Simulation summary

| Crystal | Space group | System | Functional | Remark | Result |
|---|---|---|---|---|---|
| bare Cu(111) substrate | - | ordered monolayer of the thiol C11H25NS (R-SH → RS* + ½ H2, R = 11-aminoundecyl), areal density 5.21 nm⁻², 2-molecule supercell | rev-vdW-DF2 | this kind of calculation missed its lab check; without the metal adatoms that real thiolates bind; such changes were mostly too negative | ΔΦ -1.02 eV |
| gaseous GeCl2(NC4H8) | - | name: dichloro(pyrrolidino)germanium | ωB97M-V//ωB97X-D3(BJ) | not checked against measurements | IP_ad 7.19 eV |
| reaction C6H6* → cyclo[CCHCHCHCHCH]* + H* on Si-terminated C54-TiSi2(111) precovered with 18.4 Si per nm² | - | A = 1.36 nm² | harmonic transition-state theory on rev-vdW-DF2 | this method missed its lab check on clean surfaces' barriers; the surface itself rearranges; the layer rearranges into a lower form than its reference; an adsorbed state may be short-lived; the layer is metastable; only an estimate, as no saddle converged | log₁₀ of the forward rate constant kf (s⁻¹) at 200 °C 8.2; log₁₀ of the forward rate constant kf (s⁻¹) at 300 °C 9.3; log₁₀ of the forward rate constant kf (s⁻¹) at 400 °C 10.1; log10(k_rev/s⁻¹) at 300 °C, per site at unit coverages -3.2 |
| clean (110) surface of tungsten | - | one impact of a neutral 50 eV Ar atom, incidence along the surface normal, impact parameter 0.87 Å with respect to first-layer W and 0.84 Å with respect to W at 2.1 Å depth, surface temperature 0 K, depth counted downward from the top host atom | r2SCAN molecular dynamics | one trajectory, not a mean | net potential-energy increase ΔEp after 115.3 fs 15.34 eV; net potential-energy increase ΔEp after 367.3 fs 7.34 eV |
| bare Pt(111) | - | inhibitor layer of butanethiol (bound by BuSH → C4H9S* + ½ H2), 1.67 nm² cell | r2SCAN+rVV10 | this method missed its lab check on layers' densities and losses | stepwise reaction energy per added molecule for a coverage increase from 4.2 to 4.8 molecules/nm² -0.76 eV; stepwise reaction energy per added molecule for a coverage increase from 4.8 to 5.4 molecules/nm² -0.85 eV; stepwise reaction energy per added molecule for a coverage increase from 5.4 to 6 molecules/nm² 0.07 eV |
| periodic bulk crystal of HfF4 | C2/c | etch reaction HfF4(s) + 3 HCl(g) → HfFCl3(g) + 3 HF(g) | r2SCAN+rVV10 | - | net reaction energy per atom removed 3.29 eV |
| F on O's site in amorphous In-Ga-Zn oxide (In:Ga:Zn = 2:2:1) | - | at an O site originally bonded to Zn at 1.91 Å, In at 2.14 Å, In at 2.18 Å, In at 2.25 Å, Fermi level at the conduction band minimum, against ½F2 and ½O2 | DD-PBE0 | a learned potential made the glass; not checked against measurements; one site in one model | formation energy of the defect in the +1 charge state -0.90 eV |
| near-interface oxygen vacancy in a-SiO2/a-InGaZnO4 | - | d = 5.3 Å from interface 2 into a-InGaZnO4, first shell 2 In / 2 Zn | HISS | one site in one model; shallow levels aren't counted; a lower structure may be missing | equilibrium charge state over the entire bandgap of amorphous InGaZnO4 2 e |
| pristine (100) surface of TiN | - | tricarbonyl(trimethylenemethane)ruthenium adsorbed on a full inhibitor layer of ethanol (bound by EtOH → C2H5O* + ½ H2; 6.7 per nm²), supercell area of 1.78 nm² | optB88-vdW//r2SCAN+rVV10 | not checked against measurements; its electronic state is in doubt | adsorption energy of the intact molecule, negative when bound -0.53 eV |
| clean 2×1-reconstructed Si(001) surface | - | band of the bend of GeH bonded to Ge and two Si (2 modes per cell) at the reacting site after the step SiH2Cl2(g) → SiHCl2* + H* (at the two atoms of one dimer (bare Ge and bare Ge)), simulation cell of 2.4 nm² | rev-vdW-DF2 | not checked against measurements; the product may have lower forms | absolute IR intensity A per cell (E-field perpendicular to the surface) 0.1 km/mol |
| 4H-carborundum | - | carbon-site gallium (GaC), 4H polytype, hexagonal carbon site, q = +1, 2 unpaired spins, without phonon-carrier scattering, defect density 1e20 cm⁻³, orientation-averaged | r2SCAN + T-matrix and Boltzmann transport | this method missed its lab check on dopants that give free carriers; the defect's scattering is probably a little low; leaves out scattering by the defect's spin or reorientation | lattice thermal conductivity κL at 300 K including only the force-constant perturbation of the defect 166 W/(m K) |
| zinc monoxide (ZnO) | - | interstitial zinc (Zn_i), defect charge of +2 | DFT (r2SCAN) | - | net Bader charge of one zinc atom located 0.0 Å from the centre of the defect 1.23 e; O Bader charge averaged over 3 atoms located 2.0 Å from the center of the defect -1.28 e; O Bader charge averaged over 3 atoms located 2.3 Å from the center of the defect -1.27 e; Zn Bader charge averaged over 3 atoms located 2.4 Å from the center of the defect 1.25 e; Zn Bader charge averaged over 3 atoms located 2.7 Å from the center of the defect 1.26 e; Zn Bader charge averaged over 3 atoms located 3.8 Å from the center of the defect 1.28 e |
| the reaction SiC* → C* + Si* on Al-terminated Al3Ta(110) | - | - | harmonic transition-state theory on RPBE//rev-vdW-DF2 | - | log₁₀ of the forward rate constant kf (s⁻¹) at 200 °C -1.1; log₁₀ of the forward rate constant kf (s⁻¹) at 300 °C 1.3; log₁₀ of the forward rate constant kf (s⁻¹) at 400 °C 3.0; log10(k_rev/s⁻¹) at 300 °C, per site at unit coverages 12.0 |
| zincblende Si0.5Ge0.5 | F-43m, no. 216 | interstitial germanium (Ge_i), an ordered alloy, charge 0, atom: Si with 4 Ge at 2.38 to 2.57 Å and 3 Si at 2.89 to 2.93 Å, part of the defect | DFT (r2SCAN) | metastable, as the same atoms form a lower defect; leaves out electrons in basins with no nucleus | net Bader charge on Si in the ground state 0.06 e; Bader charge difference Δq of Si (defective minus pristine crystal) -0.29 e |
| perovskite PbTiO3 | - | (001) film at -3% biaxial strain, space group P4mm, pseudocubic axes a ≤ b, single domain at 0 K and fixed strain | r2SCAN+rVV10 with PBEsol's Born charges and ε∞ | this method missed its lab check; functionals give different forms of the perovskite cell; the cell is polar, so this may be a frozen ferroelectric's response; r2SCAN+rVV10 missed a lab check of how strain shifts anatase's soft mode | change in out-of-plane polarization from 0 to 1 MV/cm, for the softer sign of the field 1.92 μC/cm2; out-of-plane Wst at 1 MV/cm (softer field polarity) 0.94 J/cm³ |
| *MoCl2 → *MoCl + *Cl on Mo(110) predosed with nitrogen to 7.1 atoms nm⁻² | - | A = 1.12 nm² | r2SCAN+rVV10//rev-vdW-DF2 | this method puts whole depositions too far uphill; the layer rearranges into a higher form than its reference, and a lower one may exist | reaction energy with each species adsorbed separately -0.23 eV |